Compound & Case & Functional & Remark & Average length of the bonds undergoing the stretching vibration [angstrom] \\
\hline
low-cristobalite SiO$_2$(101) (single-silanol coverage: 4.9 nm⁻²) & band of the O-H stretch of hydrogen-bonded OH bonded to Si (one mode per cell) at the reacting site after the step O-H* + Hf(NEt2)4 → O-Hf(NEt2)3* + HNEt2, 1.6 nm² cell & rev-vdW-DF2 & the product may have lower forms & 1.036 \\